PdNb2TeSe5 (Cm) by r2SCAN (remark: doubtful: it includes the strain energy of another functional's geometry) -> ΔH_mix relative to PdNb2Se6 (C2/m) and PdNb2Te6 (C2/m) -4.629 meV per atom